DD-PBE0 on HSE06 geometries predicts that an O-site vacancy complexed with an Al dopant on a Sn site ($\mathrm{V_{O}}$–$\mathrm{Al_{Sn}}$) in tetragonal rutile SnO$_{2}$ (charge +2, spin 1/2, about Cs symmetry, nucleus: Sn with 6 O at 2.04 to 2.08 Å, 4.63 Å from the atom with the most spin) has a net spin on the atom (in its Voronoi cell) of 0.000 electrons.

r2SCAN+rVV10//rev-vdW-DF2 predicts that dissociation of adsorbed AlH$_{2}$(N(CH$_{3}$)$_{3}$) into adsorbed AlH(N(CH$_{3}$)$_{3}$) and an adsorbed H atom on the (111) surface of Ni (remark: the same calculation in rev-vdW-DF2 missed its lab check) has an activation barrier from the adsorbed reactant of 0.06 eV.

r2SCAN ΔSCF on r2SCAN+rVV10 geometries predicts that a Si atom (bonded to 3 H and N, and to O of the surface) of intact adsorbed trisilylamine on clean MgO(100) (coverage 0.71 × 10¹⁴ cm⁻²) (remark: not checked against measurements; at best metastable, as a reacted form is lower) has a core-level Si 2p3/2 binding-energy shift (relative to Si bonded to 3 H and N in gaseous SiH3(NSi2H6)) of -1.58 eV, an initial-state part of the Si 2p3/2 shift (relative to Si bonded to 3 H and N in gaseous SiH3(NSi2H6)) of -0.25 eV and a final-state (screening) part of the Si 2p3/2 shift (relative to Si bonded to 3 H and N in gaseous SiH3(NSi2H6)) of -1.33 eV.

ωB97X-D3(BJ) gives the reactant complex of the gas-phase abstraction Ga(C2H5)3 + H → Ga(CH3CH)(C2H5)2 + H2 (doublet) an entropy at 298 K and 1 bar relative to the separated reactants of -82.0 J/(mol K), a Ga-H distance (additional bond between the two reactants) of 1.59 Å, a Ga-H Mayer bond order (additional bond between the two reactants) of 0.96, a total Hirshfeld charge on the first reactant's atoms of 0.15 e and a net spin population on the first reactant's atoms of 0.99.

rev-vdW-DF2 predicts that the reaction MoO(NH3)Cl2* → MoO(NH3)Cl* + Cl* on Mo/N-terminated β-Mo2N(001) (remark: this method missed its lab check) has an activation barrier from the adsorbed reactant of 0.02 eV.

RPBE gives the vacancy-mediated Os self-diffusion jump in OsAl in Pm$\bar{3}$m (d = 3 Å, Δ(x, y, z) = (1, 0, 0) in fractional coordinates) (remark: not checked against measurements) an energy barrier of 2.67 eV.

B2GP-PLYP-D3(BJ)//ωB97X-D3(BJ) gives the polar dissociation of an isolated SiF$_{2}$ClBr molecule to SiFClBr⁺ and F⁻ by electron impact (remark: not checked against measurements) a thermochemical threshold energy at 0 K of 11.26 eV.

collision-limit rate theory on ωB97M-V//ωB97X-D3(BJ) gives TiI4 + AlCl3 → TiClI3 + AlCl2I (gas-phase ligand exchange) (remark: not checked against measurements; no saddle was found, and the real rate may be far lower) a log10 of an upper bound on the rate constant in cm³ molecule⁻¹ s⁻¹ (100 °C, high-pressure limit) of -9.7, a log10 of an upper bound on the rate constant in cm³ molecule⁻¹ s⁻¹ (200 °C, high-pressure limit) of -9.6, a log10 of an upper bound on the rate constant in cm³ molecule⁻¹ s⁻¹ (300 °C, high-pressure limit) of -9.6 and a log10 of an upper bound on the rate constant in cm³ molecule⁻¹ s⁻¹ (400 °C, high-pressure limit) of -9.6.

PBE0-D3(BJ)//ωB97X-D3(BJ) predicts that the reactant complex of the gas-phase abstraction Rh(cod)Cp + H → Rh(cyclo[CH2CH2CHCHCH2CHCHCH])Cp + H2 (doublet; cod: 1,5-cyclooctadiene) (remark: not checked against measurements) has an enthalpy at 298 K relative to the separated reactants of -0.9 kJ/mol.

DLPNO-CCSD(T)/CBS//B3LYP-D4 plus ωB97M-V/SMD solvation gives the cleavage of the Si–Si bond in the Si cluster model Si(OH)$_{2}$F-SiH$_{3}$ by HF in water (1 M etchant, 3 more waters treated explicitly, associative channel) (remark: this method missed its lab check) a Gibbs energy of the reactant complex relative to the separated reactants (25 °C) of 24.6 kJ/mol, a Gibbs energy of the first transition state relative to the separated reactants (Si-F forms and 2 H transfers, 25 °C) of 46.3 kJ/mol, a Gibbs energy of the intermediate relative to the separated reactants (adduct, 25 °C) of 31.3 kJ/mol, a Gibbs energy of the second transition state relative to the separated reactants (Si-Si breaks and 3 H transfers, 25 °C) of 92.7 kJ/mol and a Gibbs energy of the product complex relative to the separated reactants (25 °C) of -116.1 kJ/mol.

r²SCAN predicts that W in Im$\bar{3}$m (under uniaxial compression along [111], all other stress components relaxed) has a volume change (at 0.8% compressive strain) of -0.3 %, a volume change (at 2% compressive strain) of -0.9 %, a volume change (at 4% compressive strain) of -1.7 %, a volume change (at 6% compressive strain) of -2.6 %, a volume change (at 8% compressive strain) of -3.7 % and a volume change (at 10% compressive strain) of -4.7 %.

r²SCAN predicts that a substrate-free layer, 0.59 nm thick, parallel to the (101) plane of MoSi$_{2}$ in I4/mmm (6 atomic layers thick, terminated on each side by Si 0.99 Å above the next Mo plane before relaxation, ordered top-side Cl adsorption at 7.4×10¹⁴ atoms/cm²) (remark: not checked against measurements; the adsorbed atoms are so close that they probably repel and overlap) has an adsorption energy per Cl atom (against ½ Cl2, negative if bound, without zero-point energy) of -2.47 eV.